crystal, space group, case, theory, remark, result
monoclinic W2MoCrN4, Cm, "(010) surface, 4.2 Å film", DFT (PBE), -, D(E) averaged from about 0.2 eV below to about 0.2 eV above EF 0.616 states/eV per atom; degree of spin polarisation around EF 24.78 %; largest atomic spin magnetic moment 1.101 μB
trigonal PdTeSe, P3m1, -, DFT-LDA, -, D(E) averaged from about 0.2 eV below to about 0.2 eV above EF 0.434 states/eV per atom; avg. Fermi velocity vF 5.916 10⁵ m/s
tetragonal CaBe2Ge2, P4/nmm, "(100) surface, 10.1 Å film", DFT-LDA, -, D(E) averaged from about 0.2 eV below to about 0.2 eV above EF 0.351 states/eV per atom
trigonal palladium ditelluride, P-3m1, "(10-10) surface, 10.6 Å film", DFT (PBE), doubtful, D(E) averaged from about 0.2 eV below to about 0.2 eV above EF 0.320 states/eV per atom
Cd2NF, R-3m, "(11-20) surface, 5.2 Å film", AM05, -, D(E) averaged from about 0.2 eV below to about 0.2 eV above EF 0.507 states/eV per atom
TiMoCoAu, P4mm, "(110) surface, 4.5 Å film", DFT (PBE), -, D(E) averaged from about 0.2 eV below to about 0.2 eV above EF 1.317 states/eV per atom
rhombohedral cadmium tin diarsenide, R-3m, "(11-20) surface, 8.0 Å film", optB88-vdW, -, D(E) averaged from about 0.2 eV below to about 0.2 eV above EF 0.553 states/eV per atom
δ-tungsten mononitride, -, -, DFT (PBE), -, D(E) averaged from about 0.2 eV below to about 0.2 eV above EF 0.496 states/eV per atom; avg. Fermi velocity vF 7.216 10⁵ m/s
orthorhombic titanium monosilicide, Cmmm, "(010) surface, 12.5 Å film", DFT-LDA, -, D(E) averaged from about 0.2 eV below to about 0.2 eV above EF 0.701 states/eV per atom
monoclinic Ta3Ge2Si4, C2, "(001) surface, 13.3 Å film", r2SCAN+rVV10, -, D(E) averaged from about 0.2 eV below to about 0.2 eV above EF 0.614 states/eV per atom
orthorhombic ZrTiSi4, Amm2, "(010) surface, 3.6 Å film", DFT (PBEsol), -, D(E) averaged from about 0.2 eV below to about 0.2 eV above EF 0.944 states/eV per atom
HfTiSi4, C2/m, "(001) surface, 6.4 Å film", DFT-LDA, -, D(E) averaged from about 0.2 eV below to about 0.2 eV above EF 0.405 states/eV per atom